Computed values

Q: What does LC-ωPBE-D3(BJ)/SMD//B3LYP-D4 with no outer waters and a literature proton hydration energy give for the aqueous equilibrium [Pt(OH)2(H2O)4]²⁺ ⇌ [Pt(OH)3(H2O)3]⁺ + H⁺ (remark: the same calculation in ωB97M-V/SMD missed its lab check; the method's mean absolute error on like measurements is 4.1 log units)?
A: The pKa at 25 °C is -6.2.

Task: estimate the ωB97M-V/SMD//B3LYP-D4 with 12 explicit outer waters result for the aqueous equilibrium [SnF(OH)3(H2O)2] ⇌ [SnF(OH)4(H2O)]⁻ + H⁺ (remark: this method missed its lab check; the method's mean absolute error on like measurements is 1.6 log units).
Answer: pKa at 25 °C 1.9 and standard Gibbs energy of reaction at 25 °C 11.0 kJ/mol

Q: What does r²SCAN-D4/SMD//B3LYP-D4 with 12 explicit outer waters give for the reaction [MoO₂Cl₂(OH)(H₂O)]⁻(aq) ⇌ [MoO₃Cl₂(H₂O)]²⁻(aq) + H⁺(aq) (remark: the same calculation in ωB97M-V/SMD missed its lab check; the method's mean absolute error on like measurements is 2.6 log units)?
A: The pKa at 25 °C is 0.2.

Task: estimate the r²SCAN-D4/SMD//B3LYP-D4 with no outer waters and a literature proton hydration energy result for the formation of [Si(C₂O₄)(OH)₃]⁻ from aqueous [Si(C₂HO₄)(OH)₃(H₂O)] with release of H₂O and H⁺ (ligand, in any protonation state: oxalate) (remark: the same calculation in ωB97M-V/SMD missed its lab check; the method's mean absolute error on like measurements is 4.0 log units).
Answer: pKa at 25 °C -5.8

Q: What does PBE0-D3(BJ)/SMD//B3LYP-D4 with no outer waters and a literature proton hydration energy give for the loss of H⁺ from the neutral complex [Mo(OH)₄(H₂O)₂] to give [Mo(OH)₅(H₂O)]⁻ in water (remark: the same calculation in ωB97M-V/SMD missed its lab check; the method's mean absolute error on like measurements is 4.1 log units)?
A: The pKa at 25 °C is 10.9.

Task: estimate the r²SCAN-D4/SMD//B3LYP-D4 with no outer waters and a literature proton hydration energy result for the loss of H⁺ from the neutral complex [Rh(OH)₃(H₂O)₃] to give [Rh(OH)₄(H₂O)₂]⁻ in water (remark: the same calculation in ωB97M-V/SMD missed its lab check; the method's mean absolute error on like measurements is 4.0 log units).
Answer: pKa at 25 °C 11.2

Q: What does ωB97M-V/SMD//B3LYP-D4 with 12 explicit outer waters give for the acid dissociation equilibrium C₆H₉NO₆ ⇌ H⁺ + C₆H₈NO₆⁻ in aqueous solution (ligand, in any protonation state: nitrilotriacetate) (remark: the method's mean absolute error on like measurements is 1.1 log units; a structure keeps a stray imaginary mode)?
A: The pKa at 25 °C is 1.2 and the standard Gibbs energy of reaction at 25 °C is 6.6 kJ/mol.

Q: What does DLPNO-CCSD(T)/CBS//B3LYP-D4 plus ωB97M-V/SMD solvation with no outer waters and a literature proton hydration energy give for the aqueous-phase conversion of [Ge(OH)₃(H₂O)₂]⁺ to [Ge(OH)₄] with release of H₂O and H⁺ (remark: the same calculation in ωB97M-V/SMD missed its lab check; the method's mean absolute error on like measurements is 4.4 log units)?
A: The pKa at 25 °C is -10.9.

Task: estimate the ωB97M-V/SMD//B3LYP-D4 with 12 explicit outer waters result for the acid dissociation equilibrium C₄H₇NO₄ ⇌ H⁺ + C₄H₆NO₄⁻ in aqueous solution (ligand, in any protonation state: L-aspartate) (remark: the method's mean absolute error on like measurements is 1.1 log units).
Answer: pKa at 25 °C 3.8 and standard Gibbs energy of reaction at 25 °C 21.8 kJ/mol

Task: estimate the ωB97M-V/SMD//B3LYP-D4 with no outer waters and a literature proton hydration energy result for the aqueous equilibrium C6H6O7²⁻ ⇌ C6H5O7³⁻ + H⁺ (ligand, in any protonation state: citrate) (remark: this method missed its lab check; the method's mean absolute error on like measurements is 3.0 log units).
Answer: pKa at 25 °C 10.8 and standard Gibbs energy of reaction at 25 °C 61.8 kJ/mol

Q: What does ωB97M-V/SMD//B3LYP-D4 with 12 explicit outer waters plus a DLPNO-CCSD(T) correction found without them give for the equilibrium C₆H₇O₇⁻(aq) ⇌ C₆H₆O₇²⁻(aq) + H⁺(aq) (ligand, in any protonation state: citrate) (remark: the method's mean absolute error on like measurements is 1.0 log units)?
A: The pKa at 25 °C is 7.0.

Task: estimate the ωB97M-V/SMD//B3LYP-D4 with 12 explicit outer waters result for the aqueous equilibrium [MoO(O2)2(OH)(H2O)]⁻ ⇌ [MoO2(O2)2]²⁻ + H2O + H⁺ (ligand, in any protonation state: peroxide) (remark: this method missed its lab check; the method's mean absolute error on like measurements is 1.6 log units).
Answer: pKa at 25 °C 7.8 and standard Gibbs energy of reaction at 25 °C 44.4 kJ/mol

Q: What does ωB97M-V/C-PCM//B3LYP-D4 with no outer waters and a literature proton hydration energy give for the aqueous equilibrium [TiCl(OH)(H2O)4]²⁺ ⇌ [TiOCl(H2O)4]⁺ + H⁺ (remark: the same calculation in ωB97M-V/SMD missed its lab check)?
A: The pKa at 25 °C is -16.4.

Task: estimate the r²SCAN-D4/SMD//B3LYP-D4 with no outer waters and a literature proton hydration energy result for the aqueous equilibrium [CoCl3(H2O)3]⁻ ⇌ [CoCl3(OH)]²⁻ + 2 H2O + H⁺ (remark: the same calculation in ωB97M-V/SMD missed its lab check; the method's mean absolute error on like measurements is 4.0 log units).
Answer: pKa at 25 °C 6.8

Q: What does ωB97M-V/C-PCM//B3LYP-D4 with no outer waters and a literature proton hydration energy give for the aqueous equilibrium C6H7NO6²⁻ ⇌ C6H6NO6³⁻ + H⁺ (ligand, in any protonation state: nitrilotriacetate) (remark: the same calculation in ωB97M-V/SMD missed its lab check)?
A: The pKa at 25 °C is 19.1.

Task: estimate the LC-ωPBE-D3(BJ)/SMD//B3LYP-D4 with no outer waters and a literature proton hydration energy result for [Si(C₂H₄NO₂)(OH)₃](aq) + H₂O ⇌ [Si(C₂H₄NO₂)(OH)₄]⁻(aq) + H⁺(aq) (ligand, in any protonation state: glycinate) (remark: the same calculation in ωB97M-V/SMD missed its lab check; the method's mean absolute error on like measurements is 4.1 log units).
Answer: pKa at 25 °C 11.4